Computed values

## amorphous HfO$_{2}$ surface with an OH density of 6.7 nm⁻², reaction O-H* + Y(MeCp)3 → O-Y(MeCp)2* + MeCpH (Y(MeCp)3 = tris(methylcyclopentadienyl)yttrium) at a full inhibitor layer of aniline (bound by aniline + OH* → C6H6N* + H2O; 4.2 per nm²), at a gas pressure of 10 Pa, in a 1.19 nm² simulation cell
transition-state theory on rev-vdW-DF2//r2SCAN+rVV10 results
remark: not checked against measurements; a surface atom is drawn up, over an unknown barrier; from a constrained structure, not a true saddle; one patch of a glass that a learned potential made; with estimated vibrations
Arrhenius parameter E$_{a}$ for the rate constant from the adsorbed state at 250 °C: 3.16 eV
common logarithm of the forward reaction rate coefficient (per second, from the adsorbed state) at 250 °C: -19.3
decadic logarithm of the reaction probability per incident molecule at 250 °C: -31.3

## amorphous Al$_{2}$O$_{3}$ surface with an OH density of 7.2 nm⁻², reaction O-H* + MoO2Cl2 → O-MoO2Cl* + HCl at a full inhibitor layer of butylsilane (bound by SiH3(nBu) + H* → SiC4H11* + H2; 2.7 per nm²), at a gas pressure of 10 Pa, in a 1.11 nm² simulation cell
transition-state theory on HSE06-D3(BJ)//r2SCAN+rVV10 results
remark: not checked against measurements; one patch of a glass that a learned potential made; the slab has a lower form; with estimated vibrations
Arrhenius parameter E$_{a}$ for the rate constant from the adsorbed state at 400 °C: 0.44 eV
common logarithm of the forward reaction rate coefficient (per second, from the adsorbed state) at 400 °C: 9.9
log10 of the back-reaction rate constant in s⁻¹ at 400 °C: 10.7
decadic logarithm of the reaction probability per incident molecule at 400 °C: -1.5

## amorphous SiO$_{2}$ surface with an OH density of 4.1 nm⁻², reaction O-H* + Ru(tmm)(CO)3 → O-Ru(CO)3(tmm·H)* (Ru(tmm)(CO)3 = tricarbonyl(trimethylenemethane)ruthenium) at a full inhibitor layer of 1,3-diisopropylimidazol-2-ylidene (bound by IiPr + H* → C9H17N2*; 0.7 per nm²), at a gas pressure of 10 Pa, in a 1.45 nm² simulation cell
transition-state theory on optB88-vdW//r2SCAN+rVV10 results
remark: not checked against measurements; one patch of a glass that a learned potential made; the slab has a lower form; with estimated vibrations
Arrhenius parameter E$_{a}$ for the rate constant from the adsorbed state at 250 °C: 1.00 eV
common logarithm of the forward reaction rate coefficient (per second, from the adsorbed state) at 250 °C: 3.1
log10 of the back-reaction rate constant in s⁻¹ at 250 °C: 2.5
log10 of the forward turnover frequency in s⁻¹ at 250 °C, neglecting the reverse reaction: -3.0

## clean (111) surface of copper, reaction [C3H4F3S]* + HfCl4 → Cl* + [C3H4F3S]HfCl3 at a full inhibitor layer of CF3C2H4SH (bound by CF3C2H4SH → C3H4SF3* + ½ H2; 6.1 per nm²), less one molecule per cell,, at a gas pressure of 10 Pa, in a 1.48 nm² simulation cell
transition-state theory on r2SCAN+rVV10 results
remark: not checked against measurements; from a constrained structure, not a true saddle; the reference layer relaxed to a lower form; with estimated vibrations
Arrhenius parameter E$_{a}$ for the rate constant from the adsorbed state at 250 °C: 1.99 eV
lg(A/s⁻¹) for the forward reaction of the adsorbed reactant, T = 250 °C: 12.7
common logarithm of the forward reaction rate coefficient (per second, from the adsorbed state) at 250 °C: -6.5
decadic logarithm of the reaction probability per incident molecule at 250 °C: -19.8

## clean (0001) surface of ruthenium, reaction Ru(EtCp)2 → C14H17Ru* + H* (by C-H scission; Ru(EtCp)2 = bis(ethylcyclopentadienyl)ruthenium) at a full inhibitor layer of (3-aminopropyl)triethoxysilane (bound by APTES → SiC9H22NO3* + ½ H2; 1.3 per nm²), less one molecule per cell,, at a gas pressure of 10 Pa, in a 1.57 nm² simulation cell
transition-state theory on optB88-vdW//r2SCAN+rVV10 results
remark: not checked against measurements; a higher saddle may lie on the way; with estimated vibrations
Arrhenius parameter E$_{a}$ for the rate constant from the adsorbed state at 250 °C: 0.32 eV
common logarithm of the forward reaction rate coefficient (per second, from the adsorbed state) at 250 °C: 10.0
log10 of the back-reaction rate constant in s⁻¹ at 250 °C: 7.9
decadic logarithm of the reaction probability per incident molecule at 250 °C: 0.0

## amorphous TiO2 with 4.1 OH per nm², carrying the product of O-H* + Ru(chd)(CO)3 → O-Ru(CO)3(chd·H)*, reaction Ru(CO)3(chd·H)* + H2 → RuH(CO)3* + chd·H2, at a gas pressure of 10 Pa, in a 1.46 nm² simulation cell
transition-state theory on HSE06-D3(BJ)//r2SCAN+rVV10 results
remark: not checked against measurements; one patch of a glass that a learned potential made
Arrhenius parameter E$_{a}$ for the rate constant from the adsorbed state at 250 °C: 0.93 eV
common logarithm of the forward reaction rate coefficient (per second, from the adsorbed state) at 250 °C: 3.2
log10 of the back-reaction rate constant in s⁻¹ at 250 °C: 5.8
−k$_{B}$ d ln k$_{des}$/d(1/T) of the gaseous product at 250 °C: 0.74 eV
250 °C desorption rate constant of the gaseous product, as log10(k/s⁻¹): 9.7
decadic logarithm of the reaction probability per incident molecule at 250 °C: -10.2

## clean TiN(100), reaction [CHO2]* + Mo(CO)6 → [CHO2]Mo(CO)5* + CO at a full inhibitor layer of HCOOH (bound by HCOOH → CHO2* + ½ H2; 5.6 per nm²), at a gas pressure of 10 Pa, in a 1.78 nm² simulation cell
transition-state theory on r2SCAN+rVV10 results
remark: not checked against measurements; from a constrained structure, not a true saddle; its electronic state is in doubt; with estimated vibrations
Arrhenius parameter E$_{a}$ for the rate constant from the adsorbed state at 250 °C: 1.74 eV
lg(A/s⁻¹) for the forward reaction of the adsorbed reactant, T = 250 °C: 10.6
common logarithm of the forward reaction rate coefficient (per second, from the adsorbed state) at 250 °C: -6.1

## clean (110) surface of tungsten, reaction HfCl4 → HfCl3* + Cl* at a full inhibitor layer of (tert-butyl)(dimethylamino)dimethylsilane (bound by SiMe2(tBu)(NMe2) → SiC8H20N* + ½ H2; 2.0 per nm²), at a gas pressure of 10 Pa, in a 1.48 nm² simulation cell
transition-state theory on rev-vdW-DF2//r2SCAN+rVV10 results
remark: not checked against measurements; from a constrained structure, not a true saddle; the inhibitors move aside, over an unknown barrier; the top may be a constrained point on the way into the layer; with estimated vibrations
Arrhenius parameter E$_{a}$ for the rate constant from the adsorbed state at 250 °C: 1.74 eV
common logarithm of the forward reaction rate coefficient (per second, from the adsorbed state) at 250 °C: -4.7
log10 of the back-reaction rate constant in s⁻¹ at 250 °C: -6.2
decadic logarithm of the reaction probability per incident molecule at 250 °C: -18.0

## bare TiSi$_{2}$ (C54) (001), reaction MoCl5 → MoCl4* + Cl* at a full inhibitor layer of ethanol (bound by EtOH → C2H5O* + H*; 5.1 per nm²), at a gas pressure of 10 Pa, in a 1.57 nm² simulation cell
transition-state theory on r2SCAN+rVV10 results
remark: not checked against measurements; from a constrained structure, not a true saddle; the adsorbed precursor is ionized, so this holds only at about one per cell; the inhibitors move aside, over an unknown barrier; the slab has a lower form; the top may be a constrained point on the way into the layer; with estimated vibrations
Arrhenius parameter E$_{a}$ for the rate constant from the adsorbed state at 400 °C: 0.55 eV
lg(A/s⁻¹) for the forward reaction of the adsorbed reactant, T = 400 °C: 12.2
common logarithm of the forward reaction rate coefficient (per second, from the adsorbed state) at 400 °C: 8.0
log10 of the forward turnover frequency in s⁻¹ at 400 °C, neglecting the reverse reaction: 4.1

## β-Si3N4(0001) with 6.0 OH and 6.0 NH per nm², carrying the product of O-H* + Ru(acac)2(CO)2 → O-Ru(acac)(CO)2* + Hacac, reaction Ru(acac)(CO)2* + H2 → RuH(CO)2* + Hacac, at a gas pressure of 10 Pa, in a 1.50 nm² simulation cell
transition-state theory on ωB97M-V//r2SCAN+rVV10 results
remark: not checked against measurements; the precursor's own reaction is doubtful; the slab has a lower form
Arrhenius parameter E$_{a}$ for the rate constant from the adsorbed state at 250 °C: 0.86 eV
common logarithm of the forward reaction rate coefficient (per second, from the adsorbed state) at 250 °C: 4.4
log10 of the back-reaction rate constant in s⁻¹ at 250 °C: 3.2
−k$_{B}$ d ln k$_{des}$/d(1/T) of the gaseous product at 250 °C: 1.13 eV
250 °C desorption rate constant of the gaseous product, as log10(k/s⁻¹): 7.0
decadic logarithm of the reaction probability per incident molecule at 250 °C: -8.3

## model Ru native oxide: disordered RuO$_{2}$ overlayer on Ru(0001), 3.8 OH per nm², reaction HfCl4 → HfCl3* + Cl* at a full inhibitor layer of 3-hexyne (bound by hexyne → C6H10*; 0.6 per nm²), at a gas pressure of 10 Pa, in a 1.57 nm² simulation cell
transition-state theory on r2SCAN+rVV10 results
remark: not checked against measurements; one patch of a glass that a learned potential made; with estimated vibrations
Arrhenius parameter E$_{a}$ for the rate constant from the adsorbed state at 250 °C: 0.60 eV
lg(A/s⁻¹) for the forward reaction of the adsorbed reactant, T = 250 °C: 13.1
common logarithm of the forward reaction rate coefficient (per second, from the adsorbed state) at 250 °C: 7.3
log10 of the back-reaction rate constant in s⁻¹ at 250 °C: 12.6
log10 of the forward turnover frequency in s⁻¹ at 250 °C, neglecting the reverse reaction: 4.1

## Si(100)-(2×1), with one H on each dimer atom, carrying the product of Si-H* + MoCp2H2 → Si-MoH2(C5H5)* + CpH, reaction MoH2(C5H5)* + H2 → MoH3* + CpH, at a gas pressure of 10 Pa, in a 1.18 nm² simulation cell
transition-state theory on HSE06-D3(BJ)//r2SCAN+rVV10 results
remark: not checked against measurements; a barrierless path may exist; a higher saddle may lie on the way; the precursor's own reaction is doubtful; the saddle covers only part of the step
Arrhenius parameter E$_{a}$ for the rate constant from the adsorbed state at 250 °C: 1.47 eV
common logarithm of the forward reaction rate coefficient (per second, from the adsorbed state) at 250 °C: -5.8
log10 of the back-reaction rate constant in s⁻¹ at 250 °C: 0.9
log10 of the forward turnover frequency in s⁻¹ at 250 °C, neglecting the reverse reaction: -12.0